Calculated properties

r²SCAN run on Cu at the Σ11 symmetric tilt grain boundary of bcc Mo with boundary plane (113) and tilt axis [11̄0], one impurity atom per 0.99 nm² (remark: not checked against measurements) finished: segregation energy to the free surface, referenced to a substitutional solute in bulk Mo, most favourable site on either fracture surface (negative favours segregation) = -1.51 eV